{"compound": "Ni(iPr-amd)2 adsorbed on Ni/Si-terminated NiSi(111) precovered with 2.6 H per nm²", "system": "1.54 nm² cell, iPr-amd: N,N'-diisopropylacetamidinate", "method": "RPBE//rev-vdW-DF2", "remark": "the same calculation in rev-vdW-DF2 missed its lab check on clean surfaces; the surface itself rearranges; the layer rearranges into a higher form than its reference, and a lower one may exist", "adsorption energy E_ads (negative = bound) [eV]": 0.70}